SiO₂/Si(110) interface, Si atom (bonded to 4 Si at 2.36 to 2.52 Å; 3.5 Å from the defect's centre; 8.5 Å into the Si from the interface) at a Si vacancy (charge 0; 6.7 Å into the Si from the interface) in a stack / r2SCAN ΔSCF on HSE06 geometries (remark: atoms' shifts narrowly missed their lab check; one small model of the interface; the frozen core made Si's shifts 12% too large in test molecules) / defect-induced shift in the Si 2p binding energy of the same atom 0.15 eV